Sr2PdZn2P3 [P63/mmc] by r2SCAN → bulk modulus K 75 GPa
TlEuPS4 [Pnma] by r²SCAN+rVV10 → bulk modulus K 29 GPa
Pd(BF4)F [P4/n] by r2SCAN → bulk modulus K 39 GPa
AgCdGaTe3 [Cm] by r²SCAN+rVV10 → bulk modulus K 46 GPa
Yb (ytterbium) [Fm-3m] by r2SCAN → bulk modulus K 21 GPa; vs experiment: bulk modulus 13.3 GPa (298 K)
Ti5Ru6Al [Immm] by r2SCAN → bulk modulus K 230 GPa
Ag3GeF6 [Pnnm] by r2SCAN → bulk modulus K 58 GPa
Al2SeS2 [I4_1md] by r²SCAN+rVV10 → bulk modulus K 34 GPa
Hf3Ni3Bi4 [I-43d] by r2SCAN → bulk modulus K 118 GPa
GaPSe4 [C2/c] by r²SCAN+rVV10 → bulk modulus K 15 GPa
YAg3Sc2Te6 [C2/m] by r²SCAN+rVV10 → bulk modulus K 57 GPa
MgNi2O3 [Immm] by r²SCAN+U → bulk modulus K 197 GPa
C17H18O3 [P-1] by r²SCAN+rVV10 → bulk modulus K 14 GPa
Zr4RhPt [I422] by r2SCAN → bulk modulus K 140 GPa
Fe2Pd5Pt5 [C2/m] by r2SCAN → bulk modulus K 217 GPa
Fe2Pd8Bi [C2/m] by r2SCAN → bulk modulus K 156 GPa
YbGaGe [P6_3/mmc] by r2SCAN → bulk modulus K 60 GPa
Sc6GeSe5 [C2/m] by r2SCAN → bulk modulus K 84 GPa
NaBr·2H2O [P2_1/c] by r²SCAN+rVV10 → bulk modulus K 20 GPa
Zr4Rh2N [Fd-3m] by r2SCAN → bulk modulus K 176 GPa
ZnIrAsO6 [P-31c] by r2SCAN → bulk modulus K 161 GPa
ScPtSn [P-62c] by r2SCAN → bulk modulus K 130 GPa
Li2MnBr4 [Cmmm] by r²SCAN+U → bulk modulus K 22 GPa
Pd2PtBi4 [R-3m] by r2SCAN → bulk modulus K 94 GPa